Simulation summary

[GGA-PBE] SrMg2N2 (space group P-3m1, no. 164), (11-20) surface plane, 7.3 Å thick: mean distance to the nearest neighbour = 2.185 Å, distance between the film's outermost nuclei = 5.530 Å, shortest distance between two atoms = 2.074 Å
[PET-OMAD-S (machine-learned potential)] NiB (space group Cmcm), neutral B vacancy, 24-atom cell, B-rich: formation energy = 0.2 eV
[PBE+D3(BJ)] BiInSe3 (space group P21/m): formation energy = -0.4 eV per atom
[rev-vdW-DF2] GeC (space group P6_3/mmc, no. 194), sheet, 2 layers thick: cleavage energy = 0.3 J/m²
[GGA-PBEsol] HfSnO4 (space group P21/m): calculated band gap = 2.8 eV
[WC] Bi2O2Se (space group I4/mmm), (101) surface, 11.1 Å film: ionization potential = 4.6 eV [measured: Bi2O2Se (I4/mmm): ionisation energy = 5.1 eV (n-type, valence band level)]
[LDA] ZrMoN2 (space group P-6m2, no. 187), (11-20) surface plane, 7.4 Å thick: work function = 4.1 eV
[GGA-PBEsol] Hf2GaSi (space group Pmn21), (100) surface, 3.7 Å film: surface energy = 2.2 J/m²